* thulium(III) formate [R3m]: r2SCAN meta-GGA energy of the nonpolar reference structure relative to the polar phase 1083 meV/atom
* Er3CuGeS7 [P6_3]: r2SCAN meta-GGA energy of the nonpolar reference structure relative to the polar phase 216 meV/atom
* Ag3PS4 [Pmn21]: r2SCAN meta-GGA energy of the nonpolar reference structure relative to the polar phase 277 meV/atom
* GeRuS [Pmn2_1]: r2SCAN meta-GGA energy of the nonpolar reference structure relative to the polar phase 408 meV/atom
* HgP2 [Pna21]: r2SCAN meta-GGA energy of the nonpolar reference structure relative to the polar phase 144 meV/atom
* SrCaMgSbAs [Cmc2_1]: r2SCAN+rVV10 energy of the nonpolar reference structure relative to the polar phase 62.1 meV/atom
* La2BiO5 [C2]: r2SCAN meta-GGA energy of the nonpolar reference structure relative to the polar phase 56.4 meV/atom
* Ag2SnSe2S [Cmc2_1]: r2SCAN+rVV10 energy of the nonpolar reference structure relative to the polar phase 86.3 meV/atom
* Cd(BH4)2 [P42nm]: r2SCAN meta-GGA energy of the nonpolar reference structure relative to the polar phase 488 meV/atom
* Cd4Te3S [Pmn2_1]: r2SCAN+rVV10 energy of the nonpolar reference structure relative to the polar phase 128 meV/atom
* GaPSe2S2 [C2]: r2SCAN+rVV10 energy of the nonpolar reference structure relative to the polar phase 460 meV/atom
* antimony(III) selenide [Fdd2]: r2SCAN+rVV10 energy of the nonpolar reference structure relative to the polar phase 92.9 meV/atom